We ran DLPNO-CCSD(T)/CBS//B3LYP-D4 plus ωB97M-V/SMD solvation on HCl + GaCl2(AsH2)(H2O) → AsH3 + GaCl3(H2O) (in water) (1 M in pure H2O, no dissociation, no explicit solvent waters) (remark: checked against only a few measurements) and found that its ΔrG(25 °C) is -51.9 kJ mol⁻¹.
We ran rev-vdW-DF2//r2SCAN+rVV10 on the reaction Ti* + NbF5(g) → [1 Nb in Ti's place, with 1 F adsorbed]* + TiF4(g) at a top Ti atom (originally bonded to 5 O) on bare anatase TiO2 (101) slab (1.55 nm² slab cell) (remark: not checked against measurements) and found that its ΔE_rxn of the conversion is -0.74 eV.